Simulation summary

GGA-PBEsol predicts that the band of the Si-O stretch of OH bonded to Hf and Si (one mode per cell) at the reacting site after the step Hf-O-H* + InMe3 → Hf-O-InMe2* + CH4 (earlier: HfCl4 binds at O-H and loses Cl as HCl, then H2O replaces the grafted group's Cl with OH, releasing HCl (three times)) on α-cristobalite SiO2(101) surface with 4.9 single silanol groups per nm² (1.6 nm² cell) (remark: such values missed their lab check in r2SCAN+rVV10; noisy force constants; the product may have lower forms) has a harmonic normal-mode frequency of 843 cm^-1.